Calculated properties

Formula	Case	Theory	Remark	Gibbs energy barrier at 25 °C (largest rise from the reactants or any minimum reached first) [kJ/mol]	Log10 of the Eyring rate per bond in s⁻¹ (25 °C, 1 mol/L of etchant)
Si-O bond breaking by F⁻ in the water-solvated Si(OSiH$_3$)$_2$(CH$_3$)-OSiH$_3$ cluster model of a low-dielectric-constant organosilicate	3 extra explicit H2O, [etchant] = 1 M, associative pathway	DLPNO-CCSD(T)/CBS//B3LYP-D4 plus ωB97M-V/SMD solvation	this method missed its lab check	87.4	-2.5